Computed values

Within r²SCAN, from the optical spectrum, Cu21OTe16 (space group P1) is found to have a free-carrier plasma energy of 2.06 eV.
In6NiPt2 (space group I4/mmm) was studied in r²SCAN, from the optical spectrum, where its free-carrier plasma energy equals 7.09 eV.